[r2SCAN] Ca₃PBr₃ in Pm-3m, cubic, Cu_{Ca}, 8.33% Cu substitution (remark: doubtful: the moment doesn't fit the electron count, so bands are partly filled on this k-mesh): M_tot per cell = 0.852 Bohr magnetons, max. atomic spin moment ms = 0.351 Bohr magnetons
[PBEsol] Co₂₅Pb₂ in Immm, orthorhombic, closely spaced impurity pair (remark: doubtful): M_tot per cell = 38.22 Bohr magnetons, pair association energy (negative favors association) = 0.622 eV
[MS-PBEl] B1 PbSe, Pd_{Pb}, 1 of 16 replaced (remark: doubtful: the moment doesn't fit the electron count, so bands are partly filled on this k-mesh): M_tot per cell = 1.249 Bohr magnetons, max. atomic spin moment ms = 0.671 Bohr magnetons
[HSE06] In₅GaAs₃Sb₃ in P3m1, trigonal, neutral V_{In} (site 4 of 5), 36-atom supercell (remark: doubtful): M_tot per cell = 1 Bohr magnetons
[PBEsol] delafossite AgGaO₂ in R-3m, rhombohedral, Cr_{Ga}, 14.3% Cr substitution: M_tot per cell = 3 Bohr magnetons
[r²SCAN+D4] Ga₆N₃P₂As in C222, orthorhombic, Hg_{Ga} (site 2 of 2), 8.33% Hg substitution: M_tot per cell = 0.977 Bohr magnetons, max. atomic spin moment ms = 0.163 Bohr magnetons
[BEEF-vdW] MgZnGa4O8 in C2/m, Cd substituting for Ga (4-fold site), 1 in 8: M_tot per cell = 0.997 Bohr magnetons, max. atomic spin moment ms = 0.216 Bohr magnetons
[LMBJ] BeGaAlSe₄ in I-4, tetragonal, Pb_{Al}, 1 of 8 replaced (remark: doubtful): M_tot per cell = 1 Bohr magnetons